First-principles data

compound; system; theory; remark; result
4H-SiC(0001) slab with one OH adsorbed on every first-layer Si atom; "band of the O-H stretch of hydrogen-bonded OH bonded to Si (the highest in wavenumber of 3 such; 3 modes per cell) at the reacting site after the step O-H* + HfCl4 → O-HfCl3* + HCl, A_cell = 1.0 nm²"; GGA-PBEsol; "not checked against measurements; an idealized termination; the product may have lower forms; rough, from few k-points"; total in-plane IR intensity per cell (both components added) 1300 km/mol
bixbyite In2O3; Ag on the In site, at the In site with 6 O neighbors (average distance 2.18 Å), spin moment 0 μB in the +2 charge state and 1 μB in the +1 charge state; HSE; "a lower electronic state was found; such values missed their lab check"; "relaxation energy in charge state +2, from the equilibrium geometry of charge state +1 0.86 eV; Huang–Rhys factor in charge state +2, starting from the geometry of charge state +1 18; effective phonon energy at charge +2, +2/+1 configuration coordinate 43 meV; relaxation energy in charge state +1, from the equilibrium geometry of charge state +2 0.98 eV; Huang–Rhys factor in charge state +1, starting from the geometry of charge state +2 24; effective phonon energy at charge +1, +2/+1 configuration coordinate 37 meV"
B-doped silica glass with B/Si = 4/15 (simulated as Si30B8O72); reaction Si-O + NH3 → Si-NH2 + H-O of one molecule with one Si-O bond, lowest among the bonds of this kind examined; r2SCAN on r2SCAN+rVV10 geometries; "the same calculation in r2SCAN+rVV10 missed its lab check on reaction energies; the glass is a bond-switching model"; reaction energy ΔE referenced to the isolated molecule and the bare glass, negative if favorable -0.12 eV
a-InZnO (In:Zn = 1:5); "O atom (bonded to 2 In and 2 Zn; 2.85 Å from the defect) at an O vacancy (charge 0; the missing O was bonded to 4 Zn; nearest metals Zn at 1.6 Å, Zn at 1.7 Å, Zn at 1.8 Å, Zn at 2.5 Å and In at 3.0 Å)"; HSE06 on r2SCAN geometries; "such values missed their lab check; a learned potential made the glass; it may ionize in a larger cell"; C_Q(¹⁷O) 2.75 MHz
a shorted capacitor of polar (Pca21) ZrO2 (001) between Pd(111) electrodes; 8 cation planes thick, fcc Pd strained to fit the film, abrupt single-domain model, polarization counted from cubic fluorite; r2SCAN+rVV10; "this method missed its lab check; the electrode is strained by up to 5.9%; includes any change in the interface's bonding"; "change in electron barrier height on polarisation reversal (pointing away from the electrode minus towards it) -0.68 eV; effective screening length of the metal–ferroelectric interface -0.048 Å"
bare rutile GeO2(110); ordered monolayer of the thiol C8H18S (R-SH → RS* + H*, R = octyl, H* on a surface anion); optB88-vdW on rev-vdW-DF2 geometries; "this kind of calculation missed its lab check; sensitive to the slab's thickness; at one density or more, not every molecule is bonded to the surface; at one density or more, protons moved, so the layer isn't quite the equation's product"; molecular areal density of lowest energy per molecule (candidates 2.8, 3.74 and 4.2) 2.80 molecules/nm²
Ta-site Re in amorphous Ta50N32O18; site-averaged; r²SCAN; "not checked against measurements; a learned potential made the glass; sites were chosen for an easy hop of the host's atom"; E_m into a neighbouring V_Ta 1.95 eV
hexagonal GaN; S on the N site paired with a F interstitial defect, defect charge 0, Cs point symmetry; r²SCAN; -; "⟨d(F–Ga)⟩ over 2 Ga neighbors of the defect F 1.983 Å; total spin moment m_spin 0 μB"